Calculated properties

clean MgO(100) slab, Al atom (in C2H6Al; bonded to 2 C, and to 2 O and 2 Mg of the surface) of the adsorbed product of the step AlMe3 → AlMe2* + Me*, surface coverage 0.71 nm⁻² by r2SCAN+rVV10 (remark: the product may have lower forms) => bond length d(Al-C) 1.96 Å, length of the shortest bond from aluminum to surface oxygen 1.88 Å, largest Al(adsorbate)–O(surface) bond distance 1.92 Å, length of the shortest bond from aluminum to surface magnesium 2.49 Å, largest Al(adsorbate)–Mg(surface) bond distance 2.50 Å, z − z(top heavy atom of the adsorbate-free surface) 1.7 Å